DFT results

[r²SCAN] tantalum at the Σ7 (0001) twist grain boundary in hexagonal close-packed ruthenium, 1 solute atom per 1.33 nm² (remark: this method missed its lab check): segregation energy at the most stable site, relative to a substitutional site in bulk Ru (negative = favorable segregation) = -0.34 eV